First-principles data

Task: estimate the r²SCAN result for Pd6PtCu5 (P2/m).
Answer: free-carrier plasma energy without interband screening 4.50 eV, lowest unscreened intraband plasma energy over electric-field directions 3.62 eV, plasmonic quality factor −ε$_1$/ε$_2$ at 633 nm 0.70, percentage of solar radiation absorbed by an opaque slab 30 %, VLT (10 nm film) 26 % and hyperbolic window width 0.00 eV

Task: estimate the r²SCAN result for La$_7$Sn (Fm-3m, No. 225).
Answer: free-carrier plasma energy without interband screening 3.13 eV, energy of the lowest-lying plasmon 9.36 eV, plasmonic quality factor −ε$_1$/ε$_2$ at 633 nm 0.56, percentage of solar radiation absorbed by an opaque slab 27 %, VLT (10 nm film) 21 % and average interband contribution to Im(ε) in the 800–2500 nm range 67